DFT results

At the r2SCAN with semicore states level, an O atom (bonded to 2 Ga and 2 Zn at 1.91 to 2.10 Å) in low-density a-InGaZnO4 model with ρ = 4.75 g·cm⁻³ (non-defective cell, melt-quench realization 5) (remark: such values missed their lab check; a learned potential made the glass) shows a ¹⁷O C_Q of -3.00 MHz.